ωB97X-D3(BJ) predicts that gaseous LaI2⁺ (singlet, cation of: lanthanum diiodide) has a La–I distance (center to ligand) of 2.784 angstrom and an angle subtended at La by two I atoms of 106 °.